First-principles data

formula & symmetry & system & functional & remark & result \\
\hline
ZnHg$_{3}$STe$_{3}$ & R3m & +2.4% (11-20) biaxial strain & SevenNet-0 (machine-learned potential) & - & strain energy per atom 4.494 meV per atom; ⟨σ$_{∥}$⟩ (tension positive) 1.177 GPa \\
GaZnAsS & R3m & - & r2SCAN & - & lowest zone-center optical phonon frequency (negative if imaginary) 67.90 cm⁻¹; lattice thermal conductivity (κ$_{xx}$ + κ$_{yy}$ + κ$_{zz}$)/3 at room temperature 20.13 W/m·K; phonon thermal conductivity perpendicular to the c-axis at room temperature 20.35 W/m·K; direction-averaged lattice contribution to the thermal conductivity at room temperature with every element isotopically pure 20.74 W/m·K \\
Ag$_{2}$Au$_{2}$La & I4/mmm & - & WC & - & formation enthalpy -0.38 eV atom⁻¹ \\
Mg2Ga2O5 & R3m & - & r2SCAN & - & electron band mass 0.29 m_e \\
Pt$_{3}$PdTi$_{4}$Ge$_{4}$ & P-43m & - & HSE06 & - & enthalpy of mixing ΔH$_{mix}$ from the F-43m end members TiPtGe and TiPdGe 1.163 meV per atom \\
GaCu$_{2}$BS$_{4}$ & I-4 & +4.5% uniaxial deformation along [100] & HSE06 & - & calculated minimum direct energy gap 2.955 eV; strain energy per atom 8.932 meV per atom; tension-positive uniaxial stress 3.937 GPa \\
AgLiB$_{2}$O$_{4}$ & I-4 & - & DD-r2SCANH & - & calculated energy gap 5.97 eV \\
ZnSc$_{2}$GeO$_{6}$ & R3 & sheared by +1.8% between the [11-20] and [1-100] axes & r2SCAN & without LO-TO splitting & highest optical phonon frequency at Γ 671 cm⁻¹ \\
ZrTi2C & Cmmm & - & r2SCAN & - & calculated energy gap 0.00 eV \\
AuRaSeF & P4/nmm & - & mBJ & - & electron band mass 0.33 m_e \\
Cd$_{5}$Y & F-43m & - & MACE-MPA-0 (machine-learned potential) & - & mean atomic volume 23.7 Å^3/atom \\
InAuCu$_{2}$ & P4/mmm & - & PET-OMat-S (machine-learned potential) & - & formation enthalpy -0.05 eV atom⁻¹ \\